First-principles data

Within ωB97M-V/C-PCM//B3LYP-D4, the solution reaction HF + Zr(OH)3(NHZr(OH)3) → Zr(OH)3(NH2) + ZrF(OH)3 (solvent: water) (1 M in pure H2O, no dissociation, no explicit solvent waters) (remark: checked against only a few measurements) is found to have a Gibbs energy of reaction at 25 °C of -132.8 kJ/mol.
Within DLPNO-CCSD(T)/CBS//B3LYP-D4 plus ωB97M-V/SMD solvation, the conversion of H2O and SiF(OH)2(OSiF3) to SiF3(OH) and SiF(OH)3 in an aqueous medium (1 M in pure H2O, no dissociation, no explicit solvent waters) (remark: checked against only a few measurements) is found to have a Gibbs energy of reaction at 25 °C of -1.4 kJ/mol.
Within ωB97M-V/C-PCM//B3LYP-D4, the conversion of Al(OH)2(NHAl(OH)2(H2O))(H2O) into Al(OH)2(NH2)(H2O) and Al(OH)3(H2O) by reaction with H2O in water (1 M in pure H2O, no dissociation, no explicit solvent waters) (remark: checked against only a few measurements) is found to have a Gibbs energy of reaction at 25 °C of -29.7 kJ/mol.
the aqueous reaction H2O2 + H16OSi10 (SMILES O[SiH]1[SiH]2[SiH2][SiH]3[SiH2][SiH]([SiH2]2)[SiH2][SiH]1[SiH2]3) → H2O + H16O2Si10 (SMILES O[SiH]1O[SiH]2[SiH2][SiH]3[SiH2][SiH]([SiH2]2)[SiH2][SiH]1[SiH2]3) (1 M in pure H2O, no dissociation, no explicit solvent waters) was studied in r²SCAN-D4/SMD//B3LYP-D4 (remark: checked against only a few measurements), where its Gibbs energy of reaction at 25 °C equals -487.7 kJ/mol.
the conversion of CH3C(O)OOH and GeF3(GeH3) to CH3COOH and GeF3(OGeH3) in an aqueous medium (1 M in pure H2O, no dissociation, no explicit solvent waters) was studied in ωB97M-V/C-PCM//B3LYP-D4 (remark: checked against only a few measurements), where its Gibbs energy of reaction at 25 °C equals -336.0 kJ/mol.
the conversion of H2O and SiH(OH)(SiH3)2 to Si(OH)2(SiH3)2 and H2 in an aqueous medium (1 M in pure H2O, no dissociation, no explicit solvent waters) was studied in DLPNO-CCSD(T)/CBS//B3LYP-D4 plus ωB97M-V/SMD solvation (remark: checked against only a few measurements), where its Gibbs energy of reaction at 25 °C equals -71.4 kJ/mol.
Within r²SCAN-D4/SMD//B3LYP-D4, the conversion of CH3C(O)OOH and SiH2(OH)(SiH3) to CH3COOH and SiH2(OH)(OSiH3) in an aqueous medium (1 M in pure H2O, no dissociation, no explicit solvent waters) (remark: checked against only a few measurements) is found to have a Gibbs energy of reaction at 25 °C of -519.3 kJ/mol.
the conversion of Br2 and In(OH)2(PH2)(H2O) to PH2Br and InBr(OH)2(H2O) in an aqueous medium (1 M in pure H2O, no dissociation, no explicit solvent waters) was studied in ωB97M-V/SMD//B3LYP-D4 (remark: checked against only a few measurements), where its Gibbs energy of reaction at 25 °C equals -196.0 kJ/mol and its electronic energy of reaction equals -196.2 kJ/mol.
the aqueous reaction H10N6Si4 (SMILES N1[SiH]2N[SiH]3N[SiH]1N[SiH](N2)N3) + H3PO4 → H13N6O4PSi4 (SMILES N[SiH]1N[SiH]2N[SiH](N1)N[SiH](OP(=O)(O)O)N2) (1 M in pure H2O, no dissociation, no explicit solvent waters) was studied in DLPNO-CCSD(T)/CBS//B3LYP-D4 plus ωB97M-V/SMD solvation (remark: checked against only a few measurements), where its Gibbs energy of reaction at 25 °C equals -131.8 kJ/mol.
Within r²SCAN-D4/SMD//B3LYP-D4, the aqueous reaction H2O + H6O9Si3 (SMILES O[Si]1(O)O[Si](O)(O)O[Si](O)(O)O1) → Si(OH)3(OSi(OH)2(OSi(OH)3)) (1 M in pure H2O, no dissociation, no explicit solvent waters) (remark: checked against only a few measurements) is found to have a Gibbs energy of reaction at 25 °C of 15.7 kJ/mol.
the solution-phase reaction H3PO4 + Ge(OH)2(SiH3)2 → P(O)(OH)2(OGe(OH)2(SiH3)) + SiH4 (solvent: water) (1 M in pure H2O, no dissociation, no explicit solvent waters) was studied in LC-ωPBE-D3(BJ)/SMD//B3LYP-D4 (remark: checked against only a few measurements), where its Gibbs energy of reaction at 25 °C equals -43.4 kJ/mol.
the aqueous reaction H3PO4 + In(OH)2(OIn(OH)2(H2O))(H2O) → P(O)(OH)2(OIn(OH)2(H2O)) + In(OH)3(H2O) (undissociated molecules at 1 mol/L in pure water, no explicit solvent) was studied in PBE0-D3(BJ)/SMD//B3LYP-D4 (remark: checked against only a few measurements), where its Gibbs energy of reaction at 25 °C equals -11.2 kJ/mol.
the conversion of HF and GeH2(OH)(GeH3) to H2O and GeH2F(GeH3) in an aqueous medium (1 M in pure H2O, no dissociation, no explicit solvent waters) was studied in r²SCAN-D4/SMD//B3LYP-D4 (remark: checked against only a few measurements; the continuum hydrates HF too weakly), where its Gibbs energy of reaction at 25 °C equals -33.8 kJ/mol.
the aqueous reaction H11N5Si3 (SMILES N[Si]1(N)N[SiH2]N[SiH2]N1) + H3PO4 → Si(NH2)2(OP(O)(OH)2)(NHSiH2NHSiH2NH2) (1 M in pure H2O, no dissociation, no explicit solvent waters) was studied in ωB97M-V/C-PCM//B3LYP-D4 (remark: checked against only a few measurements), where its Gibbs energy of reaction at 25 °C equals -53.3 kJ/mol.
the aqueous reaction C6H15FSi4 (SMILES F[Si]12C[SiH]3C[SiH](C[SiH](C3)C1)C2) + H2O → C6H17FOSi4 (SMILES C[SiH]1C[SiH]2C[SiH](C1)C[Si](O)(F)C2) (1 M in pure H2O, no dissociation, no explicit solvent waters) was studied in ωB97M-V/SMD//B3LYP-D4 (remark: checked against only a few measurements), where its Gibbs energy of reaction at 25 °C equals -57.8 kJ/mol and its electronic energy of reaction equals -84.1 kJ/mol.
the aqueous reaction CH3C(O)OOH + H16Si10 (SMILES [SiH2]1[SiH]2[SiH2][SiH]3[SiH2][SiH]1[SiH2][SiH]([SiH2]2)[SiH2]3) → CH3COOH + H16OSi10 (SMILES O[Si]12[SiH2][SiH]3[SiH2][SiH]([SiH2][SiH]([SiH2]3)[SiH2]1)[SiH2]2) (1 M in pure H2O, no dissociation, no explicit solvent waters) was studied in ωB97M-V/C-PCM//B3LYP-D4 (remark: checked against only a few measurements), where its Gibbs energy of reaction at 25 °C equals -393.7 kJ/mol.
Within ωB97M-V/C-PCM//B3LYP-D4, the solution-phase reaction H3PO4 + Si(OH)2(SiH3)2 → Si(OH)2(SiH3)(OP(O)(OH)2) + SiH4 (solvent: water) (1 M in pure H2O, no dissociation, no explicit solvent waters) (remark: checked against only a few measurements) is found to have a Gibbs energy of reaction at 25 °C of -130.5 kJ/mol.
Within ωB97M-V/SMD//B3LYP-D4, the aqueous reaction H2O + Si(OH)3(OSi(OH)(OSi(OH)3)2) → Si(OH)4 + Si(OH)3(OSi(OH)2(OSi(OH)3)) (1 M in pure H2O, no dissociation, no explicit solvent waters) (remark: checked against only a few measurements) is found to have a Gibbs energy of reaction at 25 °C of 15.8 kJ/mol and an electronic energy of reaction of 41.0 kJ/mol.
Within ωB97M-V/SMD//B3LYP-D4, the aqueous reaction Si(OH)2(OSiH3)(CH2CH3) + H3PO4 → Si(OH)2(CH2CH3)(OP(O)(OH)2) + SiH3(OH) (undissociated molecules at 1 mol/L in pure water, no explicit solvent) (remark: checked against only a few measurements) is found to have a Gibbs energy of reaction at 25 °C of 6.6 kJ/mol and an electronic energy of reaction of 1.1 kJ/mol.
Within DLPNO-CCSD(T)/CBS//B3LYP-D4 plus ωB97M-V/SMD solvation, the aqueous reaction H3PO4 + [Ga(OH)3(NH2)]⁻ → NH3 + [P(O)(OH)2(OGa(OH)3)]⁻ (undissociated molecules at 1 mol/L in pure water, no explicit solvent) (remark: checked against only a few measurements) is found to have a Gibbs energy of reaction at 25 °C of -102.4 kJ/mol.
the aqueous reaction H2O2 + GeH(GeH3)3 → H2O + GeH(GeH3)2(OGeH3) (undissociated molecules at 1 mol/L in pure water, no explicit solvent) was studied in DLPNO-CCSD(T)/CBS//B3LYP-D4 plus ωB97M-V/SMD solvation (remark: checked against only a few measurements), where its Gibbs energy of reaction at 25 °C equals -340.9 kJ/mol.
Within PBE0-D3(BJ)/SMD//B3LYP-D4, the aqueous reaction H2O + H16Si10 (SMILES [SiH2]1[SiH]2[SiH2][SiH]3[SiH2][SiH]1[SiH2][SiH]([SiH2]2)[SiH2]3) → H16OSi10 (SMILES O[SiH]1[SiH]2[SiH2][SiH]3[SiH2][SiH]([SiH2]2)[SiH2][SiH]1[SiH2]3) + H2 (undissociated molecules at 1 mol/L in pure water, no explicit solvent) (remark: checked against only a few measurements) is found to have a Gibbs energy of reaction at 25 °C of -36.7 kJ/mol.
the aqueous reaction H3PO4 + [Si(OH)3(OB(OH)3)]⁻ → Si(OH)3(OP(O)(OH)2) + [B(OH)4]⁻ (undissociated molecules at 1 mol/L in pure water, no explicit solvent) was studied in r²SCAN-D4/SMD//B3LYP-D4 (remark: checked against only a few measurements), where its Gibbs energy of reaction at 25 °C equals 20.4 kJ/mol.
Within LC-ωPBE-D3(BJ)/SMD//B3LYP-D4, the conversion of Zn(OH)(OZn(OH)(H2O)2)(H2O)2 into ZnBr(OH)(H2O)2 and Zn(OH)2(H2O)2 by reaction with HBr in water (1 M in pure H2O, no dissociation, no explicit solvent waters) (remark: checked against only a few measurements) is found to have a Gibbs energy of reaction at 25 °C of -63.3 kJ/mol.
the conversion of H2O and SiH2(OH)(AsH2) to SiH2(OH)2 and AsH3 in an aqueous medium (1 M in pure H2O, no dissociation, no explicit solvent waters) was studied in DLPNO-CCSD(T)/CBS//B3LYP-D4 plus ωB97M-V/SMD solvation (remark: checked against only a few measurements), where its Gibbs energy of reaction at 25 °C equals -79.4 kJ/mol.
Within r²SCAN-D4/SMD//B3LYP-D4, the conversion of H2O and Ge(OH)(GeH3)(SiH3)2 to Ge(OH)2(GeH3)(SiH3) and SiH4 in an aqueous medium (1 M in pure H2O, no dissociation, no explicit solvent waters) (remark: checked against only a few measurements) is found to have a Gibbs energy of reaction at 25 °C of -24.0 kJ/mol.
Within ωB97M-V/SMD//B3LYP-D4, the aqueous reaction H8F2O5Si5 (SMILES F[Si]1(F)O[SiH2]O[SiH2]O[SiH2]O[SiH2]O1) + H3PO4 → SiF2(OP(O)(OH)2)(OSiH2OSiH2OSiH2OSiH2OH) (1 M in pure H2O, no dissociation, no explicit solvent waters) (remark: checked against only a few measurements) is found to have a Gibbs energy of reaction at 25 °C of 40.5 kJ/mol and an electronic energy of reaction of -17.0 kJ/mol.
the conversion of Y(OH)2(OHf(OH)3)(H2O) into Hf(OH)4 and Y(OH)3(H2O) by reaction with H2O in water (1 M in pure H2O, no dissociation, no explicit solvent waters) was studied in DLPNO-CCSD(T)/CBS//B3LYP-D4 plus ωB97M-V/SMD solvation (remark: checked against only a few measurements), where its Gibbs energy of reaction at 25 °C equals 18.9 kJ/mol.
the aqueous reaction Br2 + InCl2(NH2)(H2O) → NH2Br + InBrCl2(H2O) (undissociated molecules at 1 mol/L in pure water, no explicit solvent) was studied in PBE0-D3(BJ)/SMD//B3LYP-D4 (remark: checked against only a few measurements), where its Gibbs energy of reaction at 25 °C equals -5.6 kJ/mol.
Within PBE0-D3(BJ)/SMD//B3LYP-D4, the conversion of Si(OH)(CH3)3 and HF to SiF(CH3)3 and H2O in an aqueous medium (1 M in pure H2O, no dissociation, no explicit solvent waters) (remark: checked against only a few measurements; the continuum hydrates HF too weakly) is found to have a Gibbs energy of reaction at 25 °C of -42.7 kJ/mol.
the conversion of HF and Si(SiH3)3(OSiH3) to SiF(SiH3)2(OSiH3) and SiH4 in an aqueous medium (1 M in pure H2O, no dissociation, no explicit solvent waters) was studied in ωB97M-V/C-PCM//B3LYP-D4 (remark: checked against only a few measurements), where its Gibbs energy of reaction at 25 °C equals -133.0 kJ/mol.
Within DLPNO-CCSD(T)/CBS//B3LYP-D4 plus ωB97M-V/SMD solvation, the solution reaction HBr + Ge(OH)3(OGe(OH)3) → GeBr(OH)3 + Ge(OH)4 (solvent: water) (1 M in pure H2O, no dissociation, no explicit solvent waters) (remark: checked against only a few measurements) is found to have a Gibbs energy of reaction at 25 °C of -36.2 kJ/mol.